DFT results

1. tetragonal Cu8Ge(1 0 0) slab (space group I4/mmm, tetragonal), 7.6 Å film: r2SCAN+SOC (remark: doubtful: it includes the strain energy of another functional's geometry) specific surface energy 1.6 J/m²
2. D019 Ti3In, Pb_Ti center, 1 in 18: v2-sregTM (remark: doubtful: the average over energy may be far from the value at the Fermi level itself, and can even change the other way) DOS near EF (about ±0.4 eV) 1.200 states/eV per atom
3. cubic TaCoCuAl(1 1 0) slab (space group F-43m, cubic), 8.4 Å film: OFR2 E_vac − EF 4.6 eV
4. monoclinic Sr3Mg2Al4(1 1 0) slab (space group C2/m, monoclinic), 8.8 Å film: BEEF-vdW calculated band gap Eg 0.0 eV
5. GaAl3P4 (space group Amm2), neutral Al vacancy (site 2 of 2), 32-atom cell, from the pure elements: PET-OMat-S (machine-learned potential) defect formation enthalpy ΔHf 5.1 eV
6. orthorhombic BaPb4Te2S3 (space group Imm2, orthorhombic): DFT-PBEsol volume 30 Å³ per atom
7. tetragonal IrCuO4(1 1 0) slab (space group I4_1md, tetragonal), 4.4 Å film: DFT-r2SCAN specific surface energy 1.2 J/m²
8. tetragonal Mn2Fe2PdNi3 (space group P4/mmm, tetragonal): DFT-PBEsol formation enthalpy 0.0 eV/atom
9. tetragonal MnPdGa2(1 1 0) slab (space group P4/mmm, tetragonal), 5.9 Å film: HSE12s (remark: doubtful: it includes the strain energy of another functional's geometry) specific surface energy 0.7 J/m²
10. monoclinic NbMoSe4 (space group C2/m, monoclinic): DFT (LDA) (remark: doubtful: it includes the strain energy of another functional's geometry) formation enthalpy -0.8 eV/atom
11. YAgTeSe (space group P2/m): DFT-HSE06 ρ_calc 6.204 g/cm^3, mean distance to the closest neighbouring atom 2.840 Å, average distance between Se and its 6 nearest neighbours 3.008 Å, average distance between Te and its 6 nearest neighbours 3.003 Å
12. tetragonal Sr2ScIr4Ge3 (space group P-4m2, tetragonal), Al_Ge center (4-fold site), 1 in 12: DFT-r2SCAN DOS near EF (about ±0.4 eV) 0.381 states/eV per atom
13. cubic Mg2AuAg(1 1 0) slab (space group Fm-3m, cubic), 9.2 Å film: r2SCAN+D3(BJ)-ATM+SOC E_vac − EF 4.1 eV
14. monoclinic NbCr2Se6 (space group C2/m, monoclinic), 2D slab, 2 layers: DFT-HSE06 calculated band gap Eg 0.0 eV
15. monoclinic Nb3B4 (space group C2/m, monoclinic), Ta_Nb center (7-fold site), 1 in 15: DFT-r2SCAN ΔE_sub 0.0 eV
16. tetragonal Zr5BN4 (space group I4/m, tetragonal), neutral V_Zr center (next to 1 B and 5 N), 30-atom cell: DFT-r2SCAN mean radial displacement of the defect's first coordination shell (positive outward) 0.115 Å, displacement d_max of the most displaced host atom 0.149 Å